First-principles data

Q: What does DFT (PBE) give for a (001)-oriented IrPd₂NiGe₂ surface (P-4m2) (19.1 Å thin film)?
A: The density of states N(E) averaged over approximately EF ± 0.2 eV is 0.453 states/eV per atom.

Task: estimate the DFT-LDA result for SnSiGe₂ (P3m1).
Answer: density of states N(E) averaged over approximately EF ± 0.2 eV 0.063 states/eV per atom

Q: What does DFT (PBEsol) give for the (100) surface of LaSbTe (P4/nmm) (6.5 Å film) (remark: doubtful)?
A: The density of states N(E) averaged over approximately EF ± 0.2 eV is 0.769 states/eV per atom.

Task: estimate the DFT (PBEsol) result for the (11-20) surface of ZrTiN2 (R-3m) (6.2 Å film) (remark: doubtful).
Answer: density of states N(E) averaged over approximately EF ± 0.2 eV 0.509 states/eV per atom

Task: estimate the DFT (PBEsol) result for a (11-20)-oriented delta-AuSn surface (P6₃/mmc) (8.7 Å thin film).
Answer: density of states N(E) averaged over approximately EF ± 0.2 eV 0.426 states/eV per atom

Q: What does DFT (PBEsol) give for Ni3Sn-type lanthanum trialuminide (P6₃/mmc) (remark: doubtful)?
A: The density of states N(E) averaged over approximately EF ± 0.2 eV is 0.319 states/eV per atom.

Q: What does rev-vdW-DF2 give for a (100) film of TaWGe2Si2 (about 8 Å thick (on the ordered crystal's own axes), with Pt for the outermost Ge)?
A: The density of states N(E) averaged over approximately EF ± 0.2 eV is 0.670 states/eV per atom.

Task: estimate the r2SCAN meta-GGA result for a (111)-oriented ThTl₃ surface (Pm-3m) (11.0 Å thin film) (remark: doubtful).
Answer: density of states N(E) averaged over approximately EF ± 0.2 eV 0.368 states/eV per atom

Q: What does DFT-LDA give for a (010)-oriented C54-titanium disilicide surface (12.3 Å thin film)?
A: The density of states N(E) averaged over approximately EF ± 0.2 eV is 0.509 states/eV per atom.

Q: What does MS2 give for a (010)-oriented HfTiGe₂ surface (Amm2) (7.6 Å thin film)?
A: The density of states N(E) averaged over approximately EF ± 0.2 eV is 0.719 states/eV per atom.

Task: estimate the LDA (VWN) result for CuSc (Cmcm).
Answer: density of states N(E) averaged over approximately EF ± 0.2 eV 0.835 states/eV per atom

Q: What does DFT-LDA give for Ca₂P (R-3m)?
A: The density of states N(E) averaged over approximately EF ± 0.2 eV is 0.632 states/eV per atom and the average Fermi velocity is 2.853 10⁵ m/s.

Q: What does DFT (PBEsol) give for a (001) thin film of palladium monosilicide (PdSi) (thickness ≈ 12 Å, Al substituted for the outermost Si)?
A: The density of states N(E) averaged over approximately EF ± 0.2 eV is 0.279 states/eV per atom.

Task: estimate the DFT (PBEsol) result for a (100)-oriented Sr₂FeO₃Cl surface (P4/nmm) (9.7 Å thin film) (remark: not the ground state).
Answer: density of states N(E) averaged over approximately EF ± 0.2 eV 0.215 states/eV per atom and spin polarization ratio near the Fermi energy -61.82 %

Q: What does DFT-LDA give for a (010)-oriented NbMoAs₂ surface (P2₁/m) (6.9 Å thin film)?
A: The density of states N(E) averaged over approximately EF ± 0.2 eV is 0.665 states/eV per atom.

Task: estimate the DFT (PBE) result for a (010)-oriented PtNiGe₂ surface (Pmc2₁) (11.9 Å thin film).
Answer: density of states N(E) averaged over approximately EF ± 0.2 eV 0.536 states/eV per atom